At the r2SCAN level, Zr3Cu3Al2 [P-62m] shows a spectral reflectance R(λ) at 450 nm of 50 %, a spectral reflectance R(λ) at 550 nm of 55 %, a spectral reflectance R(λ) at 633 nm of 50 % and a spectral reflectance R(λ) at 650 nm of 49 %.
According to r2SCAN, Y4NiPt3 [No. 25] has a spectral reflectance R(λ) at 450 nm of 52 %, a spectral reflectance R(λ) at 550 nm of 46 %, a spectral reflectance R(λ) at 633 nm of 49 % and a spectral reflectance R(λ) at 650 nm of 51 %.
According to r2SCAN, BaSr2Pd2 [P4/mbm] has a spectral reflectance R(λ) at 450 nm of 42 %, a spectral reflectance R(λ) at 550 nm of 50 %, a spectral reflectance R(λ) at 633 nm of 48 % and a spectral reflectance R(λ) at 650 nm of 48 %.
According to r2SCAN, La2PdPt [No. 38] has a spectral reflectance R(λ) at 450 nm of 43 %, a spectral reflectance R(λ) at 550 nm of 44 %, a spectral reflectance R(λ) at 633 nm of 51 % and a spectral reflectance R(λ) at 650 nm of 50 %.
At the r2SCAN level, NbW2Mo3 [No. 74] shows a spectral reflectance R(λ) at 450 nm of 59 %, a spectral reflectance R(λ) at 550 nm of 58 %, a spectral reflectance R(λ) at 633 nm of 60 % and a spectral reflectance R(λ) at 650 nm of 60 %.
At the r2SCAN level, Cr2FeCo9 [No. 123] shows a spectral reflectance R(λ) at 450 nm of 64 %, a spectral reflectance R(λ) at 550 nm of 63 %, a spectral reflectance R(λ) at 633 nm of 66 % and a spectral reflectance R(λ) at 650 nm of 67 %.
According to r2SCAN, Ti2NbV2B6 [No. 65] has a spectral reflectance R(λ) at 450 nm of 47 %, a spectral reflectance R(λ) at 550 nm of 51 %, a spectral reflectance R(λ) at 633 nm of 53 % and a spectral reflectance R(λ) at 650 nm of 53 %.
According to r2SCAN, Ba2Cu6As3 [No. 189] has a spectral reflectance R(λ) at 450 nm of 45 %, a spectral reflectance R(λ) at 550 nm of 37 %, a spectral reflectance R(λ) at 633 nm of 45 % and a spectral reflectance R(λ) at 650 nm of 45 %.
According to r2SCAN+rVV10, La5IrS4 [No. 87] has a spectral reflectance R(λ) at 450 nm of 30 %, a spectral reflectance R(λ) at 550 nm of 17 %, a spectral reflectance R(λ) at 633 nm of 25 % and a spectral reflectance R(λ) at 650 nm of 30 %.
At the r2SCAN level, Hf3Zr7Ga3Sb3 [P-62m] shows a spectral reflectance R(λ) at 450 nm of 51 %, a spectral reflectance R(λ) at 550 nm of 52 %, a spectral reflectance R(λ) at 633 nm of 51 % and a spectral reflectance R(λ) at 650 nm of 52 %.
According to r2SCAN, CaPt2Zn3 [No. 191] has a spectral reflectance R(λ) at 450 nm of 45 %, a spectral reflectance R(λ) at 550 nm of 60 %, a spectral reflectance R(λ) at 633 nm of 75 % and a spectral reflectance R(λ) at 650 nm of 75 %.
At the r2SCAN level, Hf3Cu8 [No. 62] shows a spectral reflectance R(λ) at 450 nm of 54 %, a spectral reflectance R(λ) at 550 nm of 57 %, a spectral reflectance R(λ) at 633 nm of 62 % and a spectral reflectance R(λ) at 650 nm of 62 %.